An O atom (bonded to 2 In and 2 Zn at 1.97 to 2.29 Å) in amorphous oxide with a metal composition of In:Ga:Zn = 2:1:2 (defect-free, melt-quenched sample 4) was studied in DFT-r2SCAN (remark: such values missed their lab check; a learned potential made the glass), where its ¹⁷O NMR quadrupolar coupling parameter C_Q equals 2.46 MHz and its quadrupolar asymmetry parameter ηQ equals 0.67.
An O atom (bonded to 2 In and 2 Zn at 1.99 to 2.18 Å) (the higher in coupling of 2 such) in non-crystalline In-Zn oxide of metal composition In:Zn = 1:3 (defect-free, melt-quenched sample 3) was studied in HSE06 on r2SCAN geometries (remark: such values missed their lab check; a learned potential made the glass), where its ¹⁷O NMR quadrupolar coupling parameter C_Q equals 1.54 MHz.
Within DFT-r2SCAN, an O atom (bonded to 3 In at 2.06 to 2.11 Å) in non-crystalline In-Zn oxide of metal composition In:Zn = 2:1 (defect-free, melt-quenched sample 1) (remark: such values missed their lab check; a learned potential made the glass; the sign means little, as η is near 1) is found to have a ¹⁷O NMR quadrupolar coupling parameter C_Q of -4.24 MHz and a quadrupolar asymmetry parameter ηQ of 0.96.
An O atom (bonded to 1 In, 1 Ga and 1 Zn at 1.82 to 2.15 Å) in amorphous InGaZnO4 cooled from the melt at 3 K/ps (defect-free, melt-quenched sample 8) was studied in r2SCAN with semicore states (remark: such values missed their lab check; a learned potential made the glass), where its ¹⁷O NMR quadrupolar coupling parameter C_Q equals 5.06 MHz.
An O atom (bonded to 2 Ga and 1 Zn; 3.84 Å from the defect) at an O vacancy holding two H (charge +2; as one H on metal and a hydroxyl; the missing O was bonded to 1 In, 1 Ga and 2 Zn; nearest metals Ga at 1.7 Å, Zn at 2.1 Å, Zn at 2.3 Å, In at 2.8 Å and Ga at 3.5 Å) in amorphous In-Ga-Zn oxide (In:Ga:Zn = 1:3:2) was studied in LAK on r2SCAN geometries (remark: such values missed their lab check; a learned potential made the glass), where its ¹⁷O NMR quadrupolar coupling parameter C_Q equals 5.02 MHz.
Within LAK on r2SCAN geometries, an O atom (bonded to 2 In and 1 Zn; to 2 In and 2 Zn without the defect; 2.99 Å from the defect) at an O vacancy holding one H (charge -1; as H on metal; the missing O was bonded to 2 In and 1 Zn; nearest metals Ga at 1.1 Å, Zn at 1.8 Å, Zn at 2.0 Å, In at 3.3 Å and Zn at 3.4 Å) in amorphous oxide with a metal composition of In:Ga:Zn = 3:1:1 (remark: such values missed their lab check; a learned potential made the glass; it may ionize in a larger cell; metals trap two of the electrons, and in HSE06 such forms are almost never as stable as charge +1) is found to have a ¹⁷O NMR quadrupolar coupling parameter C_Q of -3.53 MHz.
An O atom (bonded to 3 In; 2.68 Å from the defect) at interstitial H (charge -1; as H on metal; nearest metals Zn at 1.6 Å, In at 2.1 Å, Ga at 2.7 Å, In at 2.8 Å and In at 3.3 Å) in amorphous oxide with a metal composition of In:Ga:Zn = 2:2:1 was studied in HSE06 on r2SCAN geometries (remark: such values missed their lab check; a learned potential made the glass; usually not the lowest form at this charge; includes a lasting rearrangement of the glass), where its ¹⁷O NMR quadrupolar coupling parameter C_Q equals 6.12 MHz.
Within DFT-r2SCAN, an O atom (bonded to 3 Zn; 3.74 Å from the defect) at an O vacancy (charge +2; the missing O was bonded to 4 Zn; nearest metals Zn at 2.3 Å, Zn at 2.7 Å, Zn at 2.8 Å, Zn at 3.4 Å and Zn at 3.7 Å) in non-crystalline Ga-Zn oxide of metal composition Ga:Zn = 1:5 (remark: such values missed their lab check; a learned potential made the glass) is found to have a ¹⁷O NMR quadrupolar coupling parameter C_Q of 3.95 MHz and a quadrupolar asymmetry parameter ηQ of 0.27.
An O atom (bonded to 3 Ga; 2.81 Å from the defect) at an O vacancy holding two H (charge 0; as two H on metals; the missing O was bonded to 1 In and 2 Ga; nearest metals Ga at 1.8 Å, In at 2.1 Å, Ga at 2.9 Å, Ga at 3.0 Å and Ga at 3.3 Å) in non-crystalline In-Ga oxide of metal composition In:Ga = 1:1 was studied in DFT-r2SCAN (remark: such values missed their lab check; a learned potential made the glass; includes a lasting rearrangement of the glass), where its ¹⁷O NMR quadrupolar coupling parameter C_Q equals 6.11 MHz and its quadrupolar asymmetry parameter ηQ equals 0.55.
Within HSE06 on r2SCAN geometries, an O atom (bonded to 3 In and 1 Zn at 2.00 to 2.22 Å) in amorphous oxide with a metal composition of In:Ga:Zn = 5:1:3 (defect-free, melt-quenched sample 2) (remark: such values missed their lab check; a learned potential made the glass; the sign means little, as η is near 1) is found to have a ¹⁷O NMR quadrupolar coupling parameter C_Q of -2.47 MHz.
An O atom (bonded to 1 In and 3 Zn; 3.14 Å from the defect) at an O vacancy holding one H (charge +1; as H on metal; the missing O was bonded to 2 In and 2 Zn; nearest metals Zn at 2.0 Å, Zn at 2.1 Å, In at 2.1 Å, In at 2.4 Å and Zn at 3.4 Å) in amorphous In-Zn oxide (In:Zn = 1:2) was studied in DFT-r2SCAN (remark: such values missed their lab check; a learned potential made the glass; the sign means little, as η is near 1), where its ¹⁷O NMR quadrupolar coupling parameter C_Q equals -1.42 MHz and its quadrupolar asymmetry parameter ηQ equals 0.97.
An O atom (bonded to 4 In; 3.20 Å from the defect) at interstitial H (charge -1; as H on metal; nearest metals In at 1.8 Å, In at 2.1 Å, In at 2.9 Å, In at 2.9 Å and In at 3.2 Å) in amorphous oxide with a metal composition of In:Ga:Zn = 10:1:1 was studied in HSE06 on r2SCAN geometries (remark: such values missed their lab check; a learned potential made the glass; usually not the lowest form at this charge), where its ¹⁷O NMR quadrupolar coupling parameter C_Q equals 2.27 MHz.
Within HSE06 on r2SCAN geometries, an O atom (bonded to 4 Zn at 1.88 to 1.99 Å) in amorphous In-Zn oxide (In:Zn = 1:1) (defect-free, quenched sample 3) (remark: such values missed their lab check; a learned potential made the glass) is found to have a ¹⁷O NMR quadrupolar coupling parameter C_Q of 1.68 MHz.
Within HSE06 on r2SCAN geometries, an O atom (bonded to 1 In, 1 Ga and 2 Zn; 2.62 Å from the defect) at interstitial H (charge -1; as H on metal; nearest metals Zn at 1.7 Å, Ga at 1.8 Å, In at 2.6 Å, Ga at 3.2 Å and Zn at 3.2 Å) in amorphous oxide with a metal composition of In:Ga:Zn = 3:1:2 (remark: such values missed their lab check; a learned potential made the glass; usually not the lowest form at this charge) is found to have a ¹⁷O NMR quadrupolar coupling parameter C_Q of 2.89 MHz.
An O atom (bonded to 4 Ga; to 2 Ga and 1 Zn without the defect; 2.55 Å from the defect) at interstitial H (charge -1; as H on metal; nearest metals Zn at 1.6 Å, Ga at 2.2 Å, Ga at 2.4 Å, Ga at 2.9 Å and Ga at 3.0 Å) in non-crystalline Ga-Zn oxide of metal composition Ga:Zn = 1:1 was studied in DFT-r2SCAN (remark: such values missed their lab check; a learned potential made the glass; usually not the lowest form at this charge; the sign means little, as η is near 1), where its ¹⁷O NMR quadrupolar coupling parameter C_Q equals -2.23 MHz and its quadrupolar asymmetry parameter ηQ equals 0.92.
An O atom (bonded to 2 In, 1 Ga and 1 Zn; to 1 In, 1 Ga and 2 Zn without the defect; 3.37 Å from the defect) at an O vacancy (charge +2; the missing O was bonded to 1 In, 1 Ga and 2 Zn; nearest metals Zn at 1.8 Å, In at 2.1 Å, Zn at 2.5 Å, Ga at 2.7 Å and Zn at 3.1 Å) in amorphous oxide with a metal composition of In:Ga:Zn = 2:1:3 was studied in DFT-r2SCAN (remark: such values missed their lab check; a learned potential made the glass; includes a lasting rearrangement of the glass), where its ¹⁷O NMR quadrupolar coupling parameter C_Q equals -3.53 MHz and its quadrupolar asymmetry parameter ηQ equals 0.64.
An O atom (bonded to 2 In and 1 Ga at 1.82 to 2.15 Å) (the higher in coupling of 2 such) in non-crystalline In-Ga oxide of metal composition In:Ga = 1:2 (defect-free, melt-quenched sample 2) was studied in DFT-r2SCAN (remark: such values missed their lab check; a learned potential made the glass), where its ¹⁷O NMR quadrupolar coupling parameter C_Q equals 4.83 MHz and its quadrupolar asymmetry parameter ηQ equals 0.50.
Within HSE06 on r2SCAN geometries, an O atom (bonded to 3 Ga at 1.83 to 1.98 Å) in amorphous In-Ga-Zn oxide (In:Ga:Zn = 1:4:1) (defect-free, quenched sample 1) (remark: such values missed their lab check; a learned potential made the glass) is found to have a ¹⁷O NMR quadrupolar coupling parameter C_Q of 5.08 MHz.
Within DFT-r2SCAN, an O atom (bonded to 3 Ga at 1.84 to 2.10 Å) in amorphous Ga2O3 (a-Ga2O3) (defect-free, melt-quenched sample 2) (remark: such values missed their lab check; a learned potential made the glass) is found to have a ¹⁷O NMR quadrupolar coupling parameter C_Q of 3.78 MHz and a quadrupolar asymmetry parameter ηQ of 0.09.
Within DFT-r2SCAN, an O atom (bonded to 4 In; to 5 In without the defect; 2.92 Å from the defect) at interstitial H (charge -1; as a hydroxyl; nearest metals In at 2.4 Å, In at 2.6 Å, In at 2.7 Å, In at 2.8 Å and Ga at 3.1 Å) in non-crystalline In-Ga oxide of metal composition In:Ga = 2:1 (remark: such values missed their lab check; a learned potential made the glass; metals trap two of the electrons, and in HSE06 such forms are almost never as stable as charge +1) is found to have a ¹⁷O NMR quadrupolar coupling parameter C_Q of -2.52 MHz and a quadrupolar asymmetry parameter ηQ of 0.20.
An O atom (bonded to 3 In and 1 Ga; 2.70 Å from the defect) at an O vacancy (charge +2; the missing O was bonded to 3 In and 1 Ga; nearest metals In at 2.2 Å, In at 2.4 Å, Ga at 2.6 Å, In at 2.8 Å and In at 3.8 Å) in amorphous oxide with a metal composition of In:Ga:Zn = 4:1:1 was studied in HSE06 on r2SCAN geometries (remark: such values missed their lab check; a learned potential made the glass), where its ¹⁷O NMR quadrupolar coupling parameter C_Q equals 3.93 MHz.
Within DFT-r2SCAN, an O atom (bonded to 1 In, 1 Ga and 2 Zn; 3.17 Å from the defect) at an O vacancy holding two H (charge 0; as two H on metals; the missing O was bonded to 1 Ga and 3 Zn; nearest metals Zn at 2.0 Å, Zn at 2.1 Å, Ga at 2.6 Å, Zn at 2.8 Å and Zn at 3.3 Å) in amorphous In-Ga-Zn oxide (In:Ga:Zn = 1:3:6) (remark: such values missed their lab check; a learned potential made the glass) is found to have a ¹⁷O NMR quadrupolar coupling parameter C_Q of -3.10 MHz and a quadrupolar asymmetry parameter ηQ of 0.37.
Within LAK on r2SCAN geometries, an O atom (bonded to 2 In, 1 Ga and 1 Zn at 1.83 to 2.31 Å) in amorphous oxide with a metal composition of In:Ga:Zn = 2:1:1 (defect-free, melt-quenched sample 3) (remark: such values missed their lab check; a learned potential made the glass) is found to have a ¹⁷O NMR quadrupolar coupling parameter C_Q of 2.95 MHz.
An O atom (bonded to 1 In and 3 Zn; 3.11 Å from the defect) at interstitial H (charge +1; as a hydroxyl; nearest metals Zn at 2.3 Å, In at 2.5 Å, Zn at 2.6 Å, In at 2.7 Å and Zn at 3.2 Å) in amorphous In-Ga-Zn oxide (In:Ga:Zn = 1:1:2) was studied in HSE06 on r2SCAN geometries (remark: such values missed their lab check; a learned potential made the glass), where its ¹⁷O NMR quadrupolar coupling parameter C_Q equals -1.41 MHz.